formula, case, method, remark, result
an O vacancy in amorphous Ga-Zn oxide (Ga:Zn = 5:1), "174-atom sample no. 8, Fermi level at the conduction band minimum, against ½O2", DD-PBE0, a learned potential made the glass; not checked against measurements, lowest formation energy plus long-range migration barrier (charge +2) 6.30 eV
H interstitial in amorphous In-Zn-O (In:Zn = 2:1), "realization no. 3 of the 168-atom cell, electron chemical potential at the CBM, atomic reference ½H2", HSE06 (relaxed in HSE06), "a learned potential made the glass; the activation energy is too high, to judge by measurements; the highest saddle's energy is only estimated", lowest formation energy plus long-range migration barrier (charge +1) -0.15 eV
H at an interstitial site in amorphous InGaZnO4 formed by cooling at 3 K/ps, "averaged over samples, Fermi level at E_C, chemical potential from ½H2", DD-PBE0, "a learned potential made the glass; the activation energy is too high, to judge by measurements", lowest formation energy plus long-range migration barrier (charge +1) 0.76 eV
an O vacancy in amorphous In-Ga-Zn oxide (In:Ga:Zn = 4:1:1), "174-atom sample no. 3, Fermi level at the conduction band minimum, against ½O2", DD-PBE0, a learned potential made the glass; not checked against measurements, lowest formation energy plus long-range migration barrier (charge +2) 3.66 eV
an O vacancy in amorphous Ga-Zn oxide (Ga:Zn = 1:1), "162-atom sample no. 2, Fermi level at the conduction band minimum, against ½O2", HISS, a learned potential made the glass; not checked against measurements; corrected for the glass's own relaxation, lowest formation energy plus long-range migration barrier (charge +2) 5.69 eV
oxygen vacancy in amorphous In–Ga–Zn–O (In:Ga:Zn = 1:1:4), "realization no. 1 of the 156-atom cell, electron chemical potential at the CBM, atomic reference ½O2", HSE06 (relaxed in HSE06), a learned potential made the glass; not checked against measurements; the highest saddle's energy is only estimated, lowest formation energy plus long-range migration barrier (charge +2) 3.90 eV
H interstitial in amorphous In-Ga-O (In:Ga = 3:1), "realization no. 1 of the 180-atom cell, electron chemical potential at the CBM, atomic reference ½H2", HSE06 hybrid DFT, "a learned potential made the glass; the activation energy is too high, to judge by measurements", lowest formation energy plus long-range migration barrier (charge +1) -0.10 eV
V_O in a-In-Zn-O (In:Zn = 1:5), "averaged over samples, Fermi level at E_C, chemical potential from ½O2", HISS, a learned potential made the glass; not checked against measurements, lowest formation energy plus long-range migration barrier (charge +2) 4.21 eV
an O vacancy in amorphous In-Zn oxide (In:Zn = 1:1), "162-atom sample no. 6, Fermi level at the conduction band minimum, against ½O2", HISS, a learned potential made the glass; not checked against measurements, lowest formation energy plus long-range migration barrier (charge +2) 4.23 eV
an O vacancy in amorphous In-Ga-Zn oxide (In:Ga:Zn = 2:1:3), "162-atom sample no. 7, Fermi level at the conduction band minimum, against ½O2", r2SCAN meta-GGA, a learned potential made the glass; not checked against measurements, lowest formation energy plus long-range migration barrier (charge +2) 3.30 eV
oxygen vacancy in amorphous In–Ga–Zn–O (In:Ga:Zn = 2:1:2), "realization no. 6 of the 161-atom cell, electron chemical potential at the CBM, atomic reference ½O2", r2SCAN meta-GGA, a learned potential made the glass; not checked against measurements; corrected for the glass's own relaxation, lowest formation energy plus long-range migration barrier (charge +2) 2.99 eV
oxygen vacancy in amorphous In–Ga–Zn–O (In:Ga:Zn = 1:3:2), "realization no. 8 of the 168-atom cell, electron chemical potential at the CBM, atomic reference ½O2", r2SCAN meta-GGA, a learned potential made the glass; not checked against measurements, lowest formation energy plus long-range migration barrier (charge +2) 4.04 eV
oxygen vacancy in amorphous In–Ga–Zn–O (In:Ga:Zn = 2:3:1), "realization no. 7 of the 174-atom cell, electron chemical potential at the CBM, atomic reference ½O2", HISS, a learned potential made the glass; not checked against measurements; a lower path may be missing, lowest formation energy plus long-range migration barrier (charge +2) 4.56 eV
V_O in a-Ga-Zn-O (Ga:Zn = 2:1), "realization no. 8 of the 168-atom cell, electron chemical potential at the CBM, atomic reference ½O2", HSE06 hybrid DFT, a learned potential made the glass; not checked against measurements; corrected for the glass's own relaxation, lowest formation energy plus long-range migration barrier (charge +2) 5.06 eV
H at an interstitial site in amorphous In-Ga-Zn oxide (In:Ga:Zn = 1:2:1 at. ratio), "realization no. 5 of the 171-atom cell, electron chemical potential at the CBM, atomic reference ½H2", r2SCAN meta-GGA, "a learned potential made the glass; the activation energy is too high, to judge by measurements", lowest formation energy plus long-range migration barrier (charge +1) 0.33 eV
H interstitial in amorphous In-Zn-O (In:Zn = 1:3), "realization no. 4 of the 153-atom cell, electron chemical potential at the CBM, atomic reference ½H2", HSE06 hybrid DFT, "a learned potential made the glass; the activation energy is too high, to judge by measurements; the highest saddle's energy is only estimated", lowest formation energy plus long-range migration barrier (charge +1) 0.20 eV
V_O in a-In-Ga-O (In:Ga = 1:1), "realization no. 7 of the 180-atom cell, electron chemical potential at the CBM, atomic reference ½O2", HSE06 hybrid DFT, a learned potential made the glass; not checked against measurements; corrected for the glass's own relaxation, lowest formation energy plus long-range migration barrier (charge +2) 3.31 eV
oxygen vacancy in amorphous In–Ga–Zn–O (In:Ga:Zn = 3:1:2), "realization no. 3 of the 168-atom cell, electron chemical potential at the CBM, atomic reference ½O2", HSE06 hybrid DFT, a learned potential made the glass; not checked against measurements; corrected for the glass's own relaxation, lowest formation energy plus long-range migration barrier (charge +2) 3.25 eV
H interstitial in amorphous Ga-Zn-O (Ga:Zn = 1:2), "realization no. 5 of the 156-atom cell, electron chemical potential at the CBM, atomic reference ½H2", HSE06 hybrid DFT, "a learned potential made the glass; the activation energy is too high, to judge by measurements", lowest formation energy plus long-range migration barrier (charge +1) 0.87 eV
interstitial H in amorphous Ga2O3, "180-atom sample no. 4, Fermi level at the conduction band minimum, against ½H2", DD-PBE0, "a learned potential made the glass; the activation energy is too high, to judge by measurements", lowest formation energy plus long-range migration barrier (charge +1) 1.76 eV
an O vacancy in amorphous In-Ga-Zn oxide (In:Ga:Zn = 1:3:6), "154-atom sample no. 4, Fermi level at the conduction band minimum, against ½O2", HISS, a learned potential made the glass; not checked against measurements; corrected for the glass's own relaxation, lowest formation energy plus long-range migration barrier (charge +2) 4.98 eV
oxygen vacancy in amorphous In2O3, "realization no. 7 of the 180-atom cell, electron chemical potential at the CBM, atomic reference ½O2", r2SCAN meta-GGA, a learned potential made the glass; not checked against measurements; corrected for the glass's own relaxation, lowest formation energy plus long-range migration barrier (charge +2) 2.51 eV
V_O in a-Ga-Zn-O (Ga:Zn = 1:5), "realization no. 2 of the 150-atom cell, electron chemical potential at the CBM, atomic reference ½O2", HISS, a learned potential made the glass; not checked against measurements, lowest formation energy plus long-range migration barrier (charge +2) 5.46 eV
oxygen vacancy in amorphous In–Ga–Zn–O (In:Ga:Zn = 3:2:1), "realization no. 2 of the 174-atom cell, electron chemical potential at the CBM, atomic reference ½O2", HISS, a learned potential made the glass; not checked against measurements; the highest saddle's energy is only estimated; corrected for the glass's own relaxation, lowest formation energy plus long-range migration barrier (charge +2) 4.10 eV